First-principles data

formula; space group; method; lowest optical phonon at the zone centre (negative if imaginary) [cm⁻¹]
Ge₆SeTe₅; Cm, No. 8; PET-OMat-S (machine-learned potential); 34.02
ScInGe; F-43m; PET-MAD-S 1.6 (machine-learned potential); 23.70